{"compound": "MnS2", "space_group": "C2/m", "method": "r2SCAN+rVV10", "formation energy [eV/atom]": -0.80, "experiment": "MnS2 (Pa-3): formation enthalpy -53.5 kcal/mol, or -0.773 eV/atom (298 K)"}